PBEsol run on m-Ni4B3, +2% biaxial strain in the (001) plane finished: density of states within about 0.4 eV of the Fermi level = 0.433 states/eV per atom
PBEsol run on Co4WTi (R-3m, #166) finished: density of states within about 0.4 eV of the Fermi level = 1.490 states/eV per atom, spin polarisation near the Fermi level = -10.59 %, largest spin moment on one atom = 0.386 μB
LDA run on PbSi5Ge6 (P3m1) finished: density of states within about 0.4 eV of the Fermi level = 0.132 states/eV per atom
rev-vdW-DF2 run on LiInO (C2/m, #12), at 4 GPa finished: density of states within about 0.4 eV of the Fermi level = 0.139 states/eV per atom